CsCl-type RuAl, (110) surface, 8.4 Å thin film / DFT-PBE / mean density of states in a window of roughly ±0.2 eV centred on E$_{F}$ 0.853 states/eV per atom
TiPd$_{2}$Te$_{4}$Se$_{2}$ (#156) / DFT-PBE / mean density of states in a window of roughly ±0.2 eV centred on E$_{F}$ 0.510 states/eV per atom
LiMg$_{2}$ (#155) / DFT-PBE / mean density of states in a window of roughly ±0.2 eV centred on E$_{F}$ 0.448 states/eV per atom
RuCoSi$_{2}$ (#4), (001) surface, 13.7 Å thin film / DFT-PBE / mean density of states in a window of roughly ±0.2 eV centred on E$_{F}$ 0.466 states/eV per atom / spin polarisation near the Fermi level -5.73 % / largest atomic spin magnetic moment 0.665 μ_B
γ-FeSi$_{2}$ / DFT-PBE / mean density of states in a window of roughly ±0.2 eV centred on E$_{F}$ 0.842 states/eV per atom / Fermi velocity averaged over the Fermi surface 4.170 10⁵ m/s / spin polarisation near the Fermi level -4.54 % / largest atomic spin magnetic moment 0.219 μ_B
PtPdSi2 (Pmn21), (100) surface, 3.6 Å film / DFT-PBE / mean density of states in a window of roughly ±0.2 eV centred on E$_{F}$ 0.627 states/eV per atom
MnCoP (#62), (010) surface, 6.8 Å thin film / DFT-PBE / mean density of states in a window of roughly ±0.2 eV centred on E$_{F}$ 0.659 states/eV per atom / spin polarisation near the Fermi level -14.39 % / largest atomic spin magnetic moment 3.110 μ_B
C54 TiGe2 (Fddd), (001) surface, 13.1 Å film / optB88-vdW / mean density of states in a window of roughly ±0.2 eV centred on E$_{F}$ 0.717 states/eV per atom